DFT results

compound	symmetry	system	theory	remark	result
Gd6WO12	R-3, #148	temperature: 300, mass of: W, mass: 127.6	Boltzmann equation in r²SCAN, with W's mass set to 127.6	without scattering by spins	directionally averaged κL at room temperature from the r2SCAN phonon BTE with one element's mass altered 3.95 W/m·K; lattice thermal conductivity along the most conductive direction at room temperature (BTE, r2SCAN, atomic mass of one element changed) 4.68 W/m·K; r2SCAN BTE phonon thermal conductivity κph in the direction of poorest heat conduction at room temperature, with one element assigned a different mass 3.59 W/m·K; κL,max/κL,min at room temperature (r²SCAN, BTE, mass of one element modified) 1.30; orientationally averaged lattice thermal conductivity κl at room temperature with monoisotopic elements and mass substitution on one species (Peierls–Boltzmann equation, r2SCAN) 3.97 W/m·K; r2SCAN phonon thermal conductivity in the a direction at room temperature from Boltzmann transport theory with one element's mass artificially altered 3.59 W/m·K
Ag2ZnSnS4	I-42m	temperature: 300, grain: 20, mass of: Ag, mass: 63.5	Boltzmann equation in r²SCAN, with Ag's mass set to 63.5	-	directionally averaged κL at room temperature from the r2SCAN phonon BTE with one element's mass altered 1.51 W/m·K; lattice thermal conductivity along the most conductive direction at room temperature (BTE, r2SCAN, atomic mass of one element changed) 1.70 W/m·K; r2SCAN BTE phonon thermal conductivity κph in the direction of poorest heat conduction at room temperature, with one element assigned a different mass 1.15 W/m·K; κL,max/κL,min at room temperature (r²SCAN, BTE, mass of one element modified) 1.47; orientationally averaged lattice thermal conductivity κl at room temperature with monoisotopic elements and mass substitution on one species (Peierls–Boltzmann equation, r2SCAN) 1.52 W/m·K; mean relative phonon linewidth at room temperature (BTE, r2SCAN, one element's mass changed) 5.22 %
HgZn3Se4	Pmn2_1, #31	temperature: 300, mass of: Hg, mass: 65.4	Boltzmann equation in r²SCAN+rVV10, with Hg's mass set to 65.4	-	directionally averaged κL at room temperature from the r2SCAN phonon BTE with one element's mass altered 4.60 W/m·K; lattice thermal conductivity along the most conductive direction at room temperature (BTE, r2SCAN, atomic mass of one element changed) 4.81 W/m·K; r2SCAN BTE phonon thermal conductivity κph in the direction of poorest heat conduction at room temperature, with one element assigned a different mass 4.42 W/m·K; κL,max/κL,min at room temperature (r²SCAN, BTE, mass of one element modified) 1.09; orientationally averaged lattice thermal conductivity κl at room temperature with monoisotopic elements and mass substitution on one species (Peierls–Boltzmann equation, r2SCAN) 4.67 W/m·K; mean relative phonon linewidth at room temperature (BTE, r2SCAN, one element's mass changed) 1.99 %
LaYO2(O2)	P2_1/m, #11	temperature: 300, mass of: O, mass: 64.0	Boltzmann equation in r²SCAN, with O's mass set to 64	-	directionally averaged κL at room temperature from the r2SCAN phonon BTE with one element's mass altered 4.78 W/m·K; lattice thermal conductivity along the most conductive direction at room temperature (BTE, r2SCAN, atomic mass of one element changed) 5.22 W/m·K; r2SCAN BTE phonon thermal conductivity κph in the direction of poorest heat conduction at room temperature, with one element assigned a different mass 3.91 W/m·K; κL,max/κL,min at room temperature (r²SCAN, BTE, mass of one element modified) 1.34; orientationally averaged lattice thermal conductivity κl at room temperature with monoisotopic elements and mass substitution on one species (Peierls–Boltzmann equation, r2SCAN) 4.79 W/m·K; mean relative phonon linewidth at room temperature (BTE, r2SCAN, one element's mass changed) 1.55 %
Sr2Bi2Se5	P-3m1, #164	temperature: 300, mass of: Se, mass: 127.6	Boltzmann equation in r²SCAN+rVV10, with Se's mass set to 127.6	-	directionally averaged κL at room temperature from the r2SCAN phonon BTE with one element's mass altered 1.69 W/m·K; lattice thermal conductivity along the most conductive direction at room temperature (BTE, r2SCAN, atomic mass of one element changed) 2.20 W/m·K; r2SCAN BTE phonon thermal conductivity κph in the direction of poorest heat conduction at room temperature, with one element assigned a different mass 0.67 W/m·K; κL,max/κL,min at room temperature (r²SCAN, BTE, mass of one element modified) 3.26; orientationally averaged lattice thermal conductivity κl at room temperature with monoisotopic elements and mass substitution on one species (Peierls–Boltzmann equation, r2SCAN) 1.70 W/m·K; mean relative phonon linewidth at room temperature (BTE, r2SCAN, one element's mass changed) 2.09 %
Cu2MgSnTe4	I-42m	temperature: 300, mass of: Te, mass: 32.0	Boltzmann equation in r²SCAN, with Te's mass set to 32	-	directionally averaged κL at room temperature from the r2SCAN phonon BTE with one element's mass altered 6.90 W/m·K; lattice thermal conductivity along the most conductive direction at room temperature (BTE, r2SCAN, atomic mass of one element changed) 7.23 W/m·K; r2SCAN BTE phonon thermal conductivity κph in the direction of poorest heat conduction at room temperature, with one element assigned a different mass 6.26 W/m·K; κL,max/κL,min at room temperature (r²SCAN, BTE, mass of one element modified) 1.15; orientationally averaged lattice thermal conductivity κl at room temperature with monoisotopic elements and mass substitution on one species (Peierls–Boltzmann equation, r2SCAN) 7.07 W/m·K; mean relative phonon linewidth at room temperature (BTE, r2SCAN, one element's mass changed) 1.83 %
ZnMnGa4S8	P-4, #81	temperature: 300, mass of: S, mass: 79.0	Boltzmann equation in r²SCAN+rVV10, with S's mass set to 79	without scattering by spins	directionally averaged κL at room temperature from the r2SCAN phonon BTE with one element's mass altered 8.28 W/m·K; lattice thermal conductivity along the most conductive direction at room temperature (BTE, r2SCAN, atomic mass of one element changed) 10.16 W/m·K; r2SCAN BTE phonon thermal conductivity κph in the direction of poorest heat conduction at room temperature, with one element assigned a different mass 7.34 W/m·K; κL,max/κL,min at room temperature (r²SCAN, BTE, mass of one element modified) 1.38; orientationally averaged lattice thermal conductivity κl at room temperature with monoisotopic elements and mass substitution on one species (Peierls–Boltzmann equation, r2SCAN) 8.40 W/m·K; r2SCAN phonon thermal conductivity in the a direction at room temperature from Boltzmann transport theory with one element's mass artificially altered 7.34 W/m·K
HfS3	P2_1/m, #11	temperature: 300, mass of: Hf, mass: 47.9	Boltzmann equation in r²SCAN+rVV10, with Hf's mass set to 47.9	-	directionally averaged κL at room temperature from the r2SCAN phonon BTE with one element's mass altered 12.58 W/m·K; lattice thermal conductivity along the most conductive direction at room temperature (BTE, r2SCAN, atomic mass of one element changed) 22.75 W/m·K; r2SCAN BTE phonon thermal conductivity κph in the direction of poorest heat conduction at room temperature, with one element assigned a different mass 2.00 W/m·K; κL,max/κL,min at room temperature (r²SCAN, BTE, mass of one element modified) 11.36; orientationally averaged lattice thermal conductivity κl at room temperature with monoisotopic elements and mass substitution on one species (Peierls–Boltzmann equation, r2SCAN) 12.67 W/m·K; mean relative phonon linewidth at room temperature (BTE, r2SCAN, one element's mass changed) 1.60 %
corundum-type Rh2O3	-	temperature: 300, grain: 20, mass of: O, mass: 40.0	Boltzmann equation in r²SCAN, with O's mass set to 40	-	directionally averaged κL at room temperature from the r2SCAN phonon BTE with one element's mass altered 42.81 W/m·K; lattice thermal conductivity along the most conductive direction at room temperature (BTE, r2SCAN, atomic mass of one element changed) 46.75 W/m·K; r2SCAN BTE phonon thermal conductivity κph in the direction of poorest heat conduction at room temperature, with one element assigned a different mass 40.84 W/m·K; κL,max/κL,min at room temperature (r²SCAN, BTE, mass of one element modified) 1.14; orientationally averaged lattice thermal conductivity κl at room temperature with monoisotopic elements and mass substitution on one species (Peierls–Boltzmann equation, r2SCAN) 42.97 W/m·K; mean relative phonon linewidth at room temperature (BTE, r2SCAN, one element's mass changed) 0.30 %
Cu2CdGeTe2S2	C2, #5	temperature: 300, mass of: S, mass: 127.6	Boltzmann equation in r²SCAN, with S's mass set to 127.6	-	directionally averaged κL at room temperature from the r2SCAN phonon BTE with one element's mass altered 3.73 W/m·K; lattice thermal conductivity along the most conductive direction at room temperature (BTE, r2SCAN, atomic mass of one element changed) 4.15 W/m·K; r2SCAN BTE phonon thermal conductivity κph in the direction of poorest heat conduction at room temperature, with one element assigned a different mass 3.30 W/m·K; κL,max/κL,min at room temperature (r²SCAN, BTE, mass of one element modified) 1.26; orientationally averaged lattice thermal conductivity κl at room temperature with monoisotopic elements and mass substitution on one species (Peierls–Boltzmann equation, r2SCAN) 3.77 W/m·K; mean relative phonon linewidth at room temperature (BTE, r2SCAN, one element's mass changed) 2.06 %
corundum-type Lu2S3	-	temperature: 300, mass of: Lu, mass: 114.8	Boltzmann equation in r²SCAN, with Lu's mass set to 114.8	-	directionally averaged κL at room temperature from the r2SCAN phonon BTE with one element's mass altered 7.08 W/m·K; lattice thermal conductivity along the most conductive direction at room temperature (BTE, r2SCAN, atomic mass of one element changed) 8.13 W/m·K; r2SCAN BTE phonon thermal conductivity κph in the direction of poorest heat conduction at room temperature, with one element assigned a different mass 6.56 W/m·K; κL,max/κL,min at room temperature (r²SCAN, BTE, mass of one element modified) 1.24; orientationally averaged lattice thermal conductivity κl at room temperature with monoisotopic elements and mass substitution on one species (Peierls–Boltzmann equation, r2SCAN) 7.09 W/m·K; mean relative phonon linewidth at room temperature (BTE, r2SCAN, one element's mass changed) 1.69 %
KAlTe2	I4/mcm, #140	temperature: 300, mass of: K, mass: 85.5	Boltzmann equation in r²SCAN+rVV10, with K's mass set to 85.5	-	directionally averaged κL at room temperature from the r2SCAN phonon BTE with one element's mass altered 1.97 W/m·K; lattice thermal conductivity along the most conductive direction at room temperature (BTE, r2SCAN, atomic mass of one element changed) 3.75 W/m·K; r2SCAN BTE phonon thermal conductivity κph in the direction of poorest heat conduction at room temperature, with one element assigned a different mass 1.08 W/m·K; κL,max/κL,min at room temperature (r²SCAN, BTE, mass of one element modified) 3.49; orientationally averaged lattice thermal conductivity κl at room temperature with monoisotopic elements and mass substitution on one species (Peierls–Boltzmann equation, r2SCAN) 1.99 W/m·K; mean relative phonon linewidth at room temperature (BTE, r2SCAN, one element's mass changed) 1.43 %
Mg2OTe	Pmmn	temperature: 300, mass of: Te, mass: 79.0	Boltzmann equation in r²SCAN, with Te's mass set to 79	-	directionally averaged κL at room temperature from the r2SCAN phonon BTE with one element's mass altered 4.86 W/m·K; lattice thermal conductivity along the most conductive direction at room temperature (BTE, r2SCAN, atomic mass of one element changed) 6.45 W/m·K; r2SCAN BTE phonon thermal conductivity κph in the direction of poorest heat conduction at room temperature, with one element assigned a different mass 3.10 W/m·K; κL,max/κL,min at room temperature (r²SCAN, BTE, mass of one element modified) 2.08; orientationally averaged lattice thermal conductivity κl at room temperature with monoisotopic elements and mass substitution on one species (Peierls–Boltzmann equation, r2SCAN) 4.94 W/m·K; mean relative phonon linewidth at room temperature (BTE, r2SCAN, one element's mass changed) 3.19 %
α-SrSiO3	C2/c	temperature: 300, mass of: Sr, mass: 40.1	Boltzmann equation in r²SCAN, with Sr's mass set to 40.1	-	directionally averaged κL at room temperature from the r2SCAN phonon BTE with one element's mass altered 3.49 W/m·K; lattice thermal conductivity along the most conductive direction at room temperature (BTE, r2SCAN, atomic mass of one element changed) 4.27 W/m·K; r2SCAN BTE phonon thermal conductivity κph in the direction of poorest heat conduction at room temperature, with one element assigned a different mass 3.09 W/m·K; κL,max/κL,min at room temperature (r²SCAN, BTE, mass of one element modified) 1.38; orientationally averaged lattice thermal conductivity κl at room temperature with monoisotopic elements and mass substitution on one species (Peierls–Boltzmann equation, r2SCAN) 3.50 W/m·K; mean relative phonon linewidth at room temperature (BTE, r2SCAN, one element's mass changed) 2.36 %
MgHgTe2	P-4m2, #115	temperature: 300, mass of: Hg, mass: 112.4	Boltzmann equation in r²SCAN+rVV10, with Hg's mass set to 112.4	-	directionally averaged κL at room temperature from the r2SCAN phonon BTE with one element's mass altered 1.46 W/m·K; lattice thermal conductivity along the most conductive direction at room temperature (BTE, r2SCAN, atomic mass of one element changed) 1.57 W/m·K; r2SCAN BTE phonon thermal conductivity κph in the direction of poorest heat conduction at room temperature, with one element assigned a different mass 1.25 W/m·K; κL,max/κL,min at room temperature (r²SCAN, BTE, mass of one element modified) 1.26; orientationally averaged lattice thermal conductivity κl at room temperature with monoisotopic elements and mass substitution on one species (Peierls–Boltzmann equation, r2SCAN) 1.48 W/m·K; mean relative phonon linewidth at room temperature (BTE, r2SCAN, one element's mass changed) 4.01 %
K2PbO3	P6_3/mcm, #193	temperature: 300, mass of: K, mass: 133.0	Boltzmann equation in r²SCAN, with K's mass set to 133	-	directionally averaged κL at room temperature from the r2SCAN phonon BTE with one element's mass altered 2.98 W/m·K; lattice thermal conductivity along the most conductive direction at room temperature (BTE, r2SCAN, atomic mass of one element changed) 3.37 W/m·K; r2SCAN BTE phonon thermal conductivity κph in the direction of poorest heat conduction at room temperature, with one element assigned a different mass 2.21 W/m·K; κL,max/κL,min at room temperature (r²SCAN, BTE, mass of one element modified) 1.52; orientationally averaged lattice thermal conductivity κl at room temperature with monoisotopic elements and mass substitution on one species (Peierls–Boltzmann equation, r2SCAN) 3.01 W/m·K; mean relative phonon linewidth at room temperature (BTE, r2SCAN, one element's mass changed) 2.43 %
Gd2ZrO5	Cmcm, #63	temperature: 300, mass of: Gd, mass: 55.9	Boltzmann equation in r²SCAN, with Gd's mass set to 55.9	without scattering by spins	directionally averaged κL at room temperature from the r2SCAN phonon BTE with one element's mass altered 9.46 W/m·K; lattice thermal conductivity along the most conductive direction at room temperature (BTE, r2SCAN, atomic mass of one element changed) 11.09 W/m·K; r2SCAN BTE phonon thermal conductivity κph in the direction of poorest heat conduction at room temperature, with one element assigned a different mass 7.18 W/m·K; κL,max/κL,min at room temperature (r²SCAN, BTE, mass of one element modified) 1.54; orientationally averaged lattice thermal conductivity κl at room temperature with monoisotopic elements and mass substitution on one species (Peierls–Boltzmann equation, r2SCAN) 9.50 W/m·K; r2SCAN phonon thermal conductivity in the a direction at room temperature from Boltzmann transport theory with one element's mass artificially altered 10.10 W/m·K
K4Hf5O12	P-3m1, #164	temperature: 300, mass of: K, mass: 132.9	Boltzmann equation in r²SCAN, with K's mass set to 132.9	-	directionally averaged κL at room temperature from the r2SCAN phonon BTE with one element's mass altered 3.17 W/m·K; lattice thermal conductivity along the most conductive direction at room temperature (BTE, r2SCAN, atomic mass of one element changed) 3.67 W/m·K; r2SCAN BTE phonon thermal conductivity κph in the direction of poorest heat conduction at room temperature, with one element assigned a different mass 2.18 W/m·K; κL,max/κL,min at room temperature (r²SCAN, BTE, mass of one element modified) 1.68; orientationally averaged lattice thermal conductivity κl at room temperature with monoisotopic elements and mass substitution on one species (Peierls–Boltzmann equation, r2SCAN) 3.19 W/m·K; mean relative phonon linewidth at room temperature (BTE, r2SCAN, one element's mass changed) 2.78 %
Ca2LaAgF8	I4/mmm	temperature: 300, mass of: Ag, mass: 197.0	Boltzmann equation in r²SCAN, with Ag's mass set to 197	-	directionally averaged κL at room temperature from the r2SCAN phonon BTE with one element's mass altered 2.43 W/m·K; lattice thermal conductivity along the most conductive direction at room temperature (BTE, r2SCAN, atomic mass of one element changed) 2.47 W/m·K; r2SCAN BTE phonon thermal conductivity κph in the direction of poorest heat conduction at room temperature, with one element assigned a different mass 2.35 W/m·K; κL,max/κL,min at room temperature (r²SCAN, BTE, mass of one element modified) 1.05; orientationally averaged lattice thermal conductivity κl at room temperature with monoisotopic elements and mass substitution on one species (Peierls–Boltzmann equation, r2SCAN) 2.43 W/m·K; mean relative phonon linewidth at room temperature (BTE, r2SCAN, one element's mass changed) 5.00 %
wurtzite MgTe	P63mc	temperature: 300, mass of: Te, mass: 32.0	Boltzmann equation in r²SCAN, with Te's mass set to 32	-	directionally averaged κL at room temperature from the r2SCAN phonon BTE with one element's mass altered 19.29 W/m·K; lattice thermal conductivity along the most conductive direction at room temperature (BTE, r2SCAN, atomic mass of one element changed) 19.40 W/m·K; r2SCAN BTE phonon thermal conductivity κph in the direction of poorest heat conduction at room temperature, with one element assigned a different mass 19.24 W/m·K; κL,max/κL,min at room temperature (r²SCAN, BTE, mass of one element modified) 1.01; orientationally averaged lattice thermal conductivity κl at room temperature with monoisotopic elements and mass substitution on one species (Peierls–Boltzmann equation, r2SCAN) 20.06 W/m·K; mean relative phonon linewidth at room temperature (BTE, r2SCAN, one element's mass changed) 1.03 %
Ga2GeO5	I41/amd	temperature: 300, mass of: Ge, mass: 28.1	Boltzmann equation in r²SCAN, with Ge's mass set to 28.1	-	directionally averaged κL at room temperature from the r2SCAN phonon BTE with one element's mass altered 4.43 W/m·K; lattice thermal conductivity along the most conductive direction at room temperature (BTE, r2SCAN, atomic mass of one element changed) 5.50 W/m·K; r2SCAN BTE phonon thermal conductivity κph in the direction of poorest heat conduction at room temperature, with one element assigned a different mass 2.30 W/m·K; κL,max/κL,min at room temperature (r²SCAN, BTE, mass of one element modified) 2.39; orientationally averaged lattice thermal conductivity κl at room temperature with monoisotopic elements and mass substitution on one species (Peierls–Boltzmann equation, r2SCAN) 4.45 W/m·K; mean relative phonon linewidth at room temperature (BTE, r2SCAN, one element's mass changed) 4.23 %
CuGaSiSe4	I-4, #82	temperature: 300, mass of: Ga, mass: 206.0	Boltzmann equation in r²SCAN, with Ga's mass set to 206	-	directionally averaged κL at room temperature from the r2SCAN phonon BTE with one element's mass altered 6.12 W/m·K; lattice thermal conductivity along the most conductive direction at room temperature (BTE, r2SCAN, atomic mass of one element changed) 7.23 W/m·K; r2SCAN BTE phonon thermal conductivity κph in the direction of poorest heat conduction at room temperature, with one element assigned a different mass 5.56 W/m·K; κL,max/κL,min at room temperature (r²SCAN, BTE, mass of one element modified) 1.30; orientationally averaged lattice thermal conductivity κl at room temperature with monoisotopic elements and mass substitution on one species (Peierls–Boltzmann equation, r2SCAN) 6.23 W/m·K; mean relative phonon linewidth at room temperature (BTE, r2SCAN, one element's mass changed) 1.74 %
CuZn2AlTe4	I-42m, #121	temperature: 300, mass of: Te, mass: 79.0	Boltzmann equation in r²SCAN, with Te's mass set to 79	-	directionally averaged κL at room temperature from the r2SCAN phonon BTE with one element's mass altered 9.03 W/m·K; lattice thermal conductivity along the most conductive direction at room temperature (BTE, r2SCAN, atomic mass of one element changed) 9.12 W/m·K; r2SCAN BTE phonon thermal conductivity κph in the direction of poorest heat conduction at room temperature, with one element assigned a different mass 8.98 W/m·K; κL,max/κL,min at room temperature (r²SCAN, BTE, mass of one element modified) 1.02; orientationally averaged lattice thermal conductivity κl at room temperature with monoisotopic elements and mass substitution on one species (Peierls–Boltzmann equation, r2SCAN) 9.21 W/m·K; mean relative phonon linewidth at room temperature (BTE, r2SCAN, one element's mass changed) 1.11 %
Ba2NdAlO5	P21	temperature: 300, mass of: Ba, mass: 40.0	Boltzmann equation in r²SCAN, with Ba's mass set to 40	-	directionally averaged κL at room temperature from the r2SCAN phonon BTE with one element's mass altered 1.14 W/m·K; lattice thermal conductivity along the most conductive direction at room temperature (BTE, r2SCAN, atomic mass of one element changed) 1.17 W/m·K; r2SCAN BTE phonon thermal conductivity κph in the direction of poorest heat conduction at room temperature, with one element assigned a different mass 1.10 W/m·K; κL,max/κL,min at room temperature (r²SCAN, BTE, mass of one element modified) 1.06; orientationally averaged lattice thermal conductivity κl at room temperature with monoisotopic elements and mass substitution on one species (Peierls–Boltzmann equation, r2SCAN) 1.14 W/m·K; mean relative phonon linewidth at room temperature (BTE, r2SCAN, one element's mass changed) 6.90 %
HgCd2S3	Cc, #9	temperature: 300, mass of: Hg, mass: 112.4	Boltzmann equation in r²SCAN+rVV10, with Hg's mass set to 112.4	-	directionally averaged κL at room temperature from the r2SCAN phonon BTE with one element's mass altered 1.50 W/m·K; lattice thermal conductivity along the most conductive direction at room temperature (BTE, r2SCAN, atomic mass of one element changed) 1.59 W/m·K; r2SCAN BTE phonon thermal conductivity κph in the direction of poorest heat conduction at room temperature, with one element assigned a different mass 1.36 W/m·K; κL,max/κL,min at room temperature (r²SCAN, BTE, mass of one element modified) 1.17; orientationally averaged lattice thermal conductivity κl at room temperature with monoisotopic elements and mass substitution on one species (Peierls–Boltzmann equation, r2SCAN) 1.51 W/m·K; mean relative phonon linewidth at room temperature (BTE, r2SCAN, one element's mass changed) 3.30 %
Zn5Te4S	Imm2, #44	temperature: 300, mass of: S, mass: 127.6	Boltzmann equation in r²SCAN+rVV10, with S's mass set to 127.6	-	directionally averaged κL at room temperature from the r2SCAN phonon BTE with one element's mass altered 9.83 W/m·K; lattice thermal conductivity along the most conductive direction at room temperature (BTE, r2SCAN, atomic mass of one element changed) 10.16 W/m·K; r2SCAN BTE phonon thermal conductivity κph in the direction of poorest heat conduction at room temperature, with one element assigned a different mass 9.40 W/m·K; κL,max/κL,min at room temperature (r²SCAN, BTE, mass of one element modified) 1.08; orientationally averaged lattice thermal conductivity κl at room temperature with monoisotopic elements and mass substitution on one species (Peierls–Boltzmann equation, r2SCAN) 10.07 W/m·K; mean relative phonon linewidth at room temperature (BTE, r2SCAN, one element's mass changed) 1.07 %
hexagonal LiZnSb	P6_3mc, #186	temperature: 300, mass of: Li, mass: 1.0	Boltzmann equation in r²SCAN, with Li's mass set to 1	-	directionally averaged κL at room temperature from the r2SCAN phonon BTE with one element's mass altered 4.12 W/m·K; lattice thermal conductivity along the most conductive direction at room temperature (BTE, r2SCAN, atomic mass of one element changed) 4.65 W/m·K; r2SCAN BTE phonon thermal conductivity κph in the direction of poorest heat conduction at room temperature, with one element assigned a different mass 3.86 W/m·K; κL,max/κL,min at room temperature (r²SCAN, BTE, mass of one element modified) 1.20; orientationally averaged lattice thermal conductivity κl at room temperature with monoisotopic elements and mass substitution on one species (Peierls–Boltzmann equation, r2SCAN) 4.17 W/m·K; mean relative phonon linewidth at room temperature (BTE, r2SCAN, one element's mass changed) 5.89 %
B3 MgSe	-	temperature: 300, mass of: Mg, mass: 65.4	Boltzmann equation in r²SCAN, with Mg's mass set to 65.4	-	directionally averaged κL at room temperature from the r2SCAN phonon BTE with one element's mass altered 17.91 W/m·K; lattice thermal conductivity along the most conductive direction at room temperature (BTE, r2SCAN, atomic mass of one element changed) 17.91 W/m·K; r2SCAN BTE phonon thermal conductivity κph in the direction of poorest heat conduction at room temperature, with one element assigned a different mass 17.91 W/m·K; κL,max/κL,min at room temperature (r²SCAN, BTE, mass of one element modified) 1.00; orientationally averaged lattice thermal conductivity κl at room temperature with monoisotopic elements and mass substitution on one species (Peierls–Boltzmann equation, r2SCAN) 19.10 W/m·K; mean relative phonon linewidth at room temperature (BTE, r2SCAN, one element's mass changed) 0.80 %
chalcopyrite-type ZnSiP2	-	temperature: 300, mass of: Si, mass: 72.6	Boltzmann equation in r²SCAN, with Si's mass set to 72.6	-	directionally averaged κL at room temperature from the r2SCAN phonon BTE with one element's mass altered 41.77 W/m·K; lattice thermal conductivity along the most conductive direction at room temperature (BTE, r2SCAN, atomic mass of one element changed) 42.24 W/m·K; r2SCAN BTE phonon thermal conductivity κph in the direction of poorest heat conduction at room temperature, with one element assigned a different mass 41.54 W/m·K; κL,max/κL,min at room temperature (r²SCAN, BTE, mass of one element modified) 1.02; orientationally averaged lattice thermal conductivity κl at room temperature with monoisotopic elements and mass substitution on one species (Peierls–Boltzmann equation, r2SCAN) 43.73 W/m·K; mean relative phonon linewidth at room temperature (BTE, r2SCAN, one element's mass changed) 0.82 %
Mg2GaAsN4	Pmn2_1, #31	temperature: 300, mass of: Ga, mass: 114.8	Boltzmann equation in r²SCAN, with Ga's mass set to 114.8	-	directionally averaged κL at room temperature from the r2SCAN phonon BTE with one element's mass altered 49.51 W/m·K; lattice thermal conductivity along the most conductive direction at room temperature (BTE, r2SCAN, atomic mass of one element changed) 56.10 W/m·K; r2SCAN BTE phonon thermal conductivity κph in the direction of poorest heat conduction at room temperature, with one element assigned a different mass 38.06 W/m·K; κL,max/κL,min at room temperature (r²SCAN, BTE, mass of one element modified) 1.47; orientationally averaged lattice thermal conductivity κl at room temperature with monoisotopic elements and mass substitution on one species (Peierls–Boltzmann equation, r2SCAN) 51.73 W/m·K; mean relative phonon linewidth at room temperature (BTE, r2SCAN, one element's mass changed) 0.53 %
Ba5Ta4O15	P-3m1, #164	temperature: 300, mass of: Ta, mass: 92.9	Boltzmann equation in r²SCAN, with Ta's mass set to 92.9	-	directionally averaged κL at room temperature from the r2SCAN phonon BTE with one element's mass altered 3.05 W/m·K; lattice thermal conductivity along the most conductive direction at room temperature (BTE, r2SCAN, atomic mass of one element changed) 3.41 W/m·K; r2SCAN BTE phonon thermal conductivity κph in the direction of poorest heat conduction at room temperature, with one element assigned a different mass 2.32 W/m·K; κL,max/κL,min at room temperature (r²SCAN, BTE, mass of one element modified) 1.47; orientationally averaged lattice thermal conductivity κl at room temperature with monoisotopic elements and mass substitution on one species (Peierls–Boltzmann equation, r2SCAN) 3.05 W/m·K; mean relative phonon linewidth at room temperature (BTE, r2SCAN, one element's mass changed) 2.11 %
Zn3BeS4	I-42m, #121	temperature: 300, grain: 20, mass of: Be, mass: 65.4	Boltzmann equation in r²SCAN, with Be's mass set to 65.4	-	directionally averaged κL at room temperature from the r2SCAN phonon BTE with one element's mass altered 27.28 W/m·K; lattice thermal conductivity along the most conductive direction at room temperature (BTE, r2SCAN, atomic mass of one element changed) 27.87 W/m·K; r2SCAN BTE phonon thermal conductivity κph in the direction of poorest heat conduction at room temperature, with one element assigned a different mass 26.99 W/m·K; κL,max/κL,min at room temperature (r²SCAN, BTE, mass of one element modified) 1.03; orientationally averaged lattice thermal conductivity κl at room temperature with monoisotopic elements and mass substitution on one species (Peierls–Boltzmann equation, r2SCAN) 28.86 W/m·K; mean relative phonon linewidth at room temperature (BTE, r2SCAN, one element's mass changed) 1.59 %